First-principles data

With GGA-PBEsol, we obtain for K2Mo3O10 (space group C2/c) an enthalpy of formation of -2.09 eV/atom.
Calculations on Heusler Ru2MnGa (space group Fm-3m) with BLYP yield an enthalpy of formation of -0.18 eV/atom.
With LAK, we obtain for rock-salt lead(II) telluride (space group #225) an enthalpy of formation of -0.48 eV/atom. In experiments on PbTe (Fm-3m), the formation enthalpy is -16.7 kcal/mol (altaite).
Calculations on cubic vanadium mononitride with vdW-DF3-opt2 yield an enthalpy of formation of -1.20 eV/atom. In the lab, it shows a formation enthalpy of -217.2 kJ/mol (298 K).